First-principles data

Co on Si's site in 4H-SiC (space group P63mc) (4H polytype, charge -1, spin 2, on the hexagonal site of Si, about Cs symmetry, nucleus: C with 4 Si at 1.88 to 1.89 Å, 4.77 Å from the atom with the most spin, mean of 2 alike) was studied in DD-PBE0 on HSE06 geometries (remark: the ground state is unsure), where its ¹³C isotropic hyperfine parameter a_iso equals 2.47 MHz, its b(¹³C) (where A∥ = a + 2b) equals 0.52 MHz and its Voronoi spin population of the atom equals 0.015 electrons.